Simulation summary

According to rev-vdW-DF2 on r²SCAN+rVV10 geometries, single Cs atom on free-standing ML 1T-PtSe2 with a top-bottom Se vacancy pair at the shortest possible separation (remark: not checked against measurements) has an out-of-plane migration barrier through the layer from the landing site of 3.55 eV. According to rev-vdW-DF2 on r²SCAN+rVV10 geometries, single Ca atom on suspended 1H-MoS2 monolayer with three S-column vacancies surrounding a single ring (remark: not checked against measurements) has an out-of-plane migration barrier through the layer from the landing site of 3.09 eV. According to RPBE on r²SCAN+rVV10 geometries, single Nb atom on freestanding monolayer 1H-WSe2 with an O_Se substitutional defect in the upper face (remark: not checked against measurements; a trap on the path costs more to leave; from below, a trap on the path costs more to leave; the highest hop lies on one face, not in the crossing; assumes that the spin changes freely) has a top-to-bottom penetration barrier (Eb) from the as-landed adsorbed state of 0.72 eV and an Eb(bottom→top) through the sheet, referenced to the landing site of 0.36 eV. At the RPBE-D3(0) on r²SCAN+rVV10 geometries level, one Br atom on suspended graphene containing a double vacancy with its 4 rim C atoms replaced by N (remark: r2SCAN+rVV10 missed the one such barrier measured; the atom probably desorbs more easily than it passes; partly strain, at r2SCAN+rVV10's lattice constant) shows a sheet-crossing barrier Eb referenced to the landing site of 3.59 eV. According to rev-vdW-DF2 on r²SCAN+rVV10 geometries, one Cl atom on free-standing monolayer h-BN with a six-atom hole (one ring) whose 6 rim atoms each carry one H (remark: r2SCAN+rVV10 missed the one such barrier measured; partly strain, at r2SCAN+rVV10's lattice constant) has a sheet-crossing barrier Eb referenced to the landing site of 0.72 eV, an ETS for permeation (relative to the free atom) of -0.19 eV, an energy of the penetration transition state referenced to ½ Cl2 of 1.23 eV and a penetration TS energy referenced to an adatom on the defect-free sheet of 0.56 eV. At the r²SCAN+rVV10 level, single Pb atom on freestanding 1T-PtSe2 monolayer with one Se vacancy in the top Se layer (remark: not checked against measurements; may not be converged; assumes that the spin changes freely) shows a top-to-bottom penetration barrier (Eb) from the as-landed adsorbed state of 2.94 eV and an Eb(bottom→top) through the sheet, referenced to the landing site of 1.92 eV. At the HSE06+rVV10 on r²SCAN+rVV10 geometries level, one Mn atom on free-standing monolayer h-BN with a single B vacancy, at 4% biaxial tension (remark: not checked against measurements; leaving the opening costs more) shows an out-of-plane migration barrier through the layer from the landing site of 0.12 eV. According to rev-vdW-DF2, V adatom on free-standing O-doped 1H-TaS2 monolayer (one upper-face S replaced by O) (remark: not checked against measurements) has a top-to-bottom penetration barrier (Eb) from the as-landed adsorbed state of 2.71 eV and an Eb(bottom→top) through the sheet, referenced to the landing site of 2.50 eV. According to HSE06-D3(BJ) on r²SCAN+rVV10 geometries, one C atom on unsupported pristine single-layer graphene (remark: r2SCAN+rVV10 missed the one such barrier measured; bonds of the sheet break open; the atom probably desorbs more easily than it passes; changing places with one of the sheet's atoms may be far easier; changing places with one of the sheet's atoms is probably far easier; partly strain, at r2SCAN+rVV10's lattice constant) has a sheet-crossing barrier Eb referenced to the landing site of 2.98 eV. According to HSE06-D3(BJ) on r²SCAN+rVV10 geometries, one Se atom on suspended graphene containing a double vacancy with its 4 rim C atoms replaced by O (remark: r2SCAN+rVV10 missed the one such barrier measured; bonds of the sheet break open; the atom probably desorbs more easily than it passes; partly strain, at r2SCAN+rVV10's lattice constant) has a sheet-crossing barrier Eb referenced to the landing site of 2.33 eV. According to HSE06+rVV10 on r²SCAN+rVV10 geometries, one strontium atom on an unsupported InSe monolayer with one selenium vacancy on the upper side (remark: not checked against measurements; a trap on the path costs more to leave; leaving the opening costs more) has a top-to-bottom penetration barrier (Eb) from the as-landed adsorbed state of 1.02 eV and an Eb(bottom→top) through the sheet, referenced to the landing site of 1.27 eV. At the r²SCAN+rVV10 level, a single Mn adatom on free-standing pristine monolayer 1H-WSe2 under 2% biaxial tensile strain (remark: not checked against measurements; assumes that the spin changes freely) shows an out-of-plane migration barrier through the layer from the landing site of 1.05 eV and a penetration barrier through the sheet from the most stable site of 1.09 eV. At the HSE06-D3(BJ) on r²SCAN+rVV10 geometries level, a single boron atom on a pristine suspended single-layer 1H-WSe2 membrane (remark: r2SCAN+rVV10 missed the one such barrier measured; bonds of the sheet break open; a lower site may be missing; the top is no saddle, but the path's highest minimum; a trap on the path costs more to leave; only between two bound sites, not for getting free; partly strain, at r2SCAN+rVV10's lattice constant) shows a sheet-crossing barrier Eb referenced to the landing site of 0.00 eV. At the HSE06+rVV10 on r²SCAN+rVV10 geometries level, lone Sr adatom on a suspended h-BN sheet, one layer thick, with a tetravacancy of one N and its three neighbours, its 6 edge atoms each saturated with one H (remark: not checked against measurements) shows an out-of-plane migration barrier through the layer from the landing site of 1.73 eV. At the rev-vdW-DF2 on r²SCAN+rVV10 geometries level, single Cs atom on free-standing monolayer 1H-MoSe2 with a V_MoSe6 vacancy complex (one Mo and its six Se neighbours missing) (remark: not checked against measurements; the empty opening is metastable; leaving the opening costs more) shows an out-of-plane migration barrier through the layer from the landing site of 1.16 eV. According to rev-vdW-DF2 on r²SCAN+rVV10 geometries, single Sr atom on freestanding 1T-PtS2 monolayer with one S vacancy in the top S layer (remark: not checked against measurements; assumes that the spin changes freely) has a top-to-bottom penetration barrier (Eb) from the as-landed adsorbed state of 2.86 eV and an Eb(bottom→top) through the sheet, referenced to the landing site of 2.77 eV.